According to DFT-LDA, a phosphorus atom occupying a nitrogen lattice site in In2 N1 Zr6 (#225) (on 1 of 4 sublattice sites) has a mean density of states in a window of roughly ±0.4 eV centred on EF of 0.957 states/eV per atom.
According to DFT (PBEsol), a neutral O vacancy (site 4 of 4) in Na4TiO4 (P-1) (36-atom cell) has a computed maximum gap around the Fermi energy of 2.127 eV and a computed E_LUMO − E_HOMO of 1.205 eV.
At the DFT (PBEsol) level, a neutral potassium-site vacancy in K1 Na2 Ni1 O2 (#139) (30-atom simulation cell) shows a mean density of states in a window of roughly ±0.4 eV centred on EF of 0.458 states/eV per atom, a spin polarisation near the Fermi level of -99.14 %, a net spin magnetic moment per cell of 6 μB and a largest atomic spin magnetic moment of 0.861 μB.
At the HSE06 hybrid DFT level, the (010) surface plane of O3 V1 Zn1 (#63) (20.3 Å thick layer) shows a largest atomic spin magnetic moment of 0.788 μB.
At the DFT-LDA level, the (101) surface plane of Ga1 Rh1 Sr1 (#129) (15.0 Å thick layer) shows a computed Eg of 0.00 eV.
According to r2SCAN+D4, a neutral aluminum-site vacancy in Al1 Br1 I2 (#8) (36-atom host supercell, chemical potentials taken from the elemental phases) (remark: doubtful: it includes the strain energy of another functional's geometry) has a formation energy E_f of 4.40 eV.
At the r2SCAN meta-GGA level, Ag2 Cu1 Se4 Sn1 (#82) shows a mean density of states in a window of roughly ±0.4 eV centred on EF of 0.545 states/eV per atom.
According to BLYP, neutral argon in an interstitial position in Ga2 Hf6 Pd1 (#189) (27-atom simulation cell) has a mean density of states in a window of roughly ±0.4 eV centred on EF of 0.811 states/eV per atom.
At the optB88-vdW level, Ge substituting for Ta in β-Li3TaO4 (C2/c) (1 in 4) (remark: doubtful: it includes the strain energy of another functional's geometry) shows an energy of substitution of 7.12 eV.
At the DFT (PBEsol) level, NaLi3O4 (C2/m) shows an effective mass of electrons of 1.00 mₑ.
At the SevenNet-l3i5 (machine-learned potential) level, F6 Hf1 K2 (#189) shows a formation energy from the elements of -3.44 eV atom⁻¹.
According to r2SCAN+rVV10, Pt2 S1 Se7 Sn2 (#8) has an effective mass of electrons of 0.46 mₑ.